Computed values

ωB97M-V/SMD//B3LYP-D4 with no outer waters run on [Sb(SO₄)(OH)(H₂O)₂] in aqueous solution, seesaw, singlet, ligand bound by 1 sulfuryl O; ligand, in any protonation state: sulfate finished: intrinsic atomic orbital charge on Sb = 1.72 e, intrinsic atomic orbital charge on the SO4 ligand = -1.49 e, mean intrinsic atomic orbital charge per water ligand = 0.15 e, intrinsic atomic orbital charge on the hydroxide ligand = -0.53 e, intrinsic atomic orbital charge on the most positive H = 0.444 e
ωB97M-V/SMD//B3LYP-D4 with no outer waters run on [SbCl(OH)₅]⁻ dissolved in water, octahedral coordination, spin singlet finished: intrinsic atomic orbital charge on Sb = 2.28 e, intrinsic atomic orbital charge on the Cl ligand = -0.56 e, mean intrinsic atomic orbital charge per hydroxide ligand = -0.54 e, intrinsic atomic orbital charge on the most positive H = 0.398 e